Calculated properties

When Sc3Zr13 in Amm2 is calculated with r²SCAN, the ρλ product along the least favorable axis is 25.5 ×10⁻¹⁶ Ω m².
When EuZn2Sb2 in P-3m1 is calculated with r²SCAN+rVV10, the ρλ product along the least favorable axis is 214 ×10⁻¹⁶ Ω m² and the spin polarization of the current is 41 %.
When Y2Cd3Pb3 in Pmmm is calculated with r²SCAN, the ρλ product along the least favorable axis is 15.4 ×10⁻¹⁶ Ω m².
When YPdGa2Al in I-4m2 is calculated with r²SCAN, the ρλ product along the least favorable axis is 15.9 ×10⁻¹⁶ Ω m².
We ran r²SCAN on NbNi14Al in P4/mmm and found that its ρλ product along the least favorable axis is 18.6 ×10⁻¹⁶ Ω m² and its spin polarization of the current is 47 %.
We ran r²SCAN on La2NiIr3As4 in P-4m2 and found that its ρλ product along the least favorable axis is 58.0 ×10⁻¹⁶ Ω m².
When CaLa2Ga in Cmcm is calculated with r²SCAN, the ρλ product along the least favorable axis is 82.6 ×10⁻¹⁶ Ω m².
We ran r²SCAN on Cr2GaC in R3m and found that its ρλ product along the least favorable axis is 48.2 ×10⁻¹⁶ Ω m².
We ran r²SCAN on Nb2CAs MAX phase in P6_3/mmc and found that its ρλ product along the least favorable axis is 14.1 ×10⁻¹⁶ Ω m².
When Pd8ZnAs2 in Cm is calculated with r²SCAN, the ρλ product along the least favorable axis is 18.5 ×10⁻¹⁶ Ω m².
We ran r²SCAN on Cr2AlC in R-3m and found that its ρλ product along the least favorable axis is 93.5 ×10⁻¹⁶ Ω m².
When Ba2AgAs3 in Fmmm is calculated with r²SCAN+rVV10, the ρλ product along the least favorable axis is 123 ×10⁻¹⁶ Ω m².
When Na3Ag4F8 in C2/m is calculated with r²SCAN, the ρλ product along the least favorable axis is 111 ×10⁻¹⁶ Ω m² and the spin polarization of the current is -6 %.
We ran r²SCAN on CoAgZn2 in P4/mmm and found that its ρλ product along the least favorable axis is 23.0 ×10⁻¹⁶ Ω m².
When Ba2GaSn3 in Cm is calculated with r²SCAN, the ρλ product along the least favorable axis is 37.2 ×10⁻¹⁶ Ω m².
When La6RuAg2 in P2_1/c is calculated with r²SCAN, the ρλ product along the least favorable axis is 39.7 ×10⁻¹⁶ Ω m² and the spin polarization of the current is -7 %.
When Sr6AgZn5 in Cmmm is calculated with r²SCAN, the ρλ product along the least favorable axis is 19.8 ×10⁻¹⁶ Ω m².
We ran r²SCAN on Mg4Au3Ga in P4/mmm and found that its ρλ product along the least favorable axis is 10.3 ×10⁻¹⁶ Ω m².
When Y3AgGa in Cmcm is calculated with r²SCAN, the ρλ product along the least favorable axis is 66.4 ×10⁻¹⁶ Ω m².
We ran r²SCAN+rVV10 on AuSb2 in Cmcm and found that its ρλ product along the least favorable axis is 15.8 ×10⁻¹⁶ Ω m².
When Y3AsTe2 in C2/m is calculated with r²SCAN+rVV10, the ρλ product along the least favorable axis is 32.4 ×10⁻¹⁶ Ω m².
We ran r²SCAN on HfZrTiAl in I-4m2 and found that its ρλ product along the least favorable axis is 32.3 ×10⁻¹⁶ Ω m².
When Cu3SbTe4 in I-42m is calculated with r²SCAN+rVV10, the ρλ product along the least favorable axis is 67.0 ×10⁻¹⁶ Ω m².
We ran r²SCAN on W2Ru5Ir in I4/mmm and found that its ρλ product along the least favorable axis is 7.08 ×10⁻¹⁶ Ω m².
We ran r²SCAN on Zr2ZnGa in P4/mmm and found that its ρλ product along the least favorable axis is 24.5 ×10⁻¹⁶ Ω m².
When CaAg5In7 in Imm2 is calculated with r²SCAN, the ρλ product along the least favorable axis is 18.8 ×10⁻¹⁶ Ω m².
We ran r²SCAN on Y2Pd8As in P4/mmm and found that its ρλ product along the least favorable axis is 76.0 ×10⁻¹⁶ Ω m².
We ran r²SCAN on V10Si6B in P-31m and found that its ρλ product along the least favorable axis is 19.4 ×10⁻¹⁶ Ω m².
When Au6SnSb in I4/mmm is calculated with r²SCAN, the ρλ product along the least favorable axis is 22.5 ×10⁻¹⁶ Ω m².
We ran r²SCAN on LuOs3B2 in P6/mmm and found that its ρλ product along the least favorable axis is 14.8 ×10⁻¹⁶ Ω m².
When MoNiPd4 in P2/m is calculated with r²SCAN, the ρλ product along the least favorable axis is 21.2 ×10⁻¹⁶ Ω m².
When Ca3Au3Zn2 in Cmcm is calculated with r²SCAN, the ρλ product along the least favorable axis is 28.7 ×10⁻¹⁶ Ω m².